Calculations on La2VMoO6 [P21/c] with r2SCAN+U+rVV10 (remark: the magnetic order is undecided) yield a max. atomic moment of 1.63 μ_B, a μ_0M_s of 0.09 T and an energetic preference for ferromagnetism over the lowest-lying alternative ordering of -41 meV per magnetic atom.
Calculations on PaTaO5 [Pma2] with DFT-r2SCAN yield a ΔHf of -3.5 eV atom⁻¹.